Calculated properties

PdCeAs (space group P6<sub>3</sub>/mmc), (20-23)-oriented surface by r2SCAN+rVV10 => surface energy γ 1.39 J/m2
In<sub>2</sub>Pt<sub>5</sub> (space group Cccm) by r2SCAN meta-GGA => rigidity modulus 54 GPa, Young's modulus 149 GPa
ZnBaOTe (space group P6<sub>3</sub>mc) by r2SCAN+rVV10 => atomic volume 25.4 Å³/atom
La<sub>4</sub>Ge<sub>2</sub>Bi (space group I-42d) by r2SCAN+rVV10 => bulk modulus B<sub>0</sub> 51 GPa
Zn<sub>3</sub>K<sub>2</sub>Te<sub>4</sub> (space group Ibam) by an optimally tuned hybrid (PBE-based) => tuned fraction of short-range exact exchange 34.0 %, position variance ⟨r²⟩ − ⟨r⟩² of the tuning Wannier function 3.29 Å²
Ni<sub>9</sub>Mn<sub>2</sub>Li (space group P4/mmm) by r2SCAN meta-GGA => bulk modulus B<sub>0</sub> 173 GPa
V<sub>7</sub>MnCa<sub>12</sub>O<sub>32</sub> (space group P1) by r2SCAN meta-GGA => bulk modulus B<sub>0</sub> 100 GPa
ZB indium(III) phosphide, (210)-oriented surface by r2SCAN meta-GGA => surface energy γ 0.93 J/m2 [expt.: InP (F-43m): surface energy = 0.86 J/m² (single crystal, (110) face, indentation bend fracture)]
SrSn3O4 (space group P-62c) by HSE06 hybrid DFT => calculated direct gap E<sub>g</sub>^dir 2.35 eV, calculated electronic band gap E<sub>g</sub> with SOC included 2.34 eV
Fe<sub>2</sub>Zr<sub>3</sub>Si<sub>3</sub> (space group Cmcm), (100)-oriented surface, slab: large by RPBE => E<sub>ad</sub> of H using RPBE -0.98 eV
LaYO<sub>4</sub> (space group Cm) by r2SCAN, of the electrons alone, at long wavelengths => optical anisotropy Δn 0.107, refractive index n 2.009
Mg8Hg8Zn16Se31S (space group Cm) by HSEsol => calculated electronic band gap 1.91 eV